First-principles data

1. clean Mo(110), surface Mo atom (bonded to H and 10 Mo; level with the adsorbate-free surface's top heavy atom; one of 2 alike) beside reacted BuSH (split into C4H9S (on Mo) and H (on Mo)), areal coverage of 0.89 per square nanometer: RPBE ΔSCF on r2SCAN+rVV10 geometries (remark: its lab check passed, but had no case like this; other products may be lower) core-level Mo 3d5/2 binding energy (from the Fermi level, calibrated to one measured line) 227.73 eV, core-level Mo 3d5/2 binding-energy shift (relative to the substrate's own line) -0.17 eV